Computed values

* C<sub>6</sub>Nb<sub>3</sub>Si<sub>2</sub>Ta (P3m1): GGA-PBE energy of formation 0.0 eV/atom
* HfSSe (P3m1): rev-vdW-DF2 calculated smallest direct gap 1.544 eV
* Ti2NiZn (P4/mmm): GGA-PBEsol density 6.513 g/cm³, mean distance to the nearest neighbour 2.606 Å, lattice constant a 3.036 Å, lattice constant c 6.079 Å, mean distance from the Ti site to its 14 nearest neighbours 2.805 Å
* Co<sub>2</sub>Fe<sub>5</sub>Ni<sub>3</sub> (P4/mmm), +3.38% shear strain between [001] and [110]: GGA-PBEsol mean distance to the nearest neighbour 2.435 Å, shortest distance from Co to its first shell of neighbours 2.423 Å, longest distance from Co to its first shell of neighbours 2.541 Å